Within DFT-r2SCAN, K2MnF4 (I4/mmm) is found to have a formation energy of -3.00 eV per atom.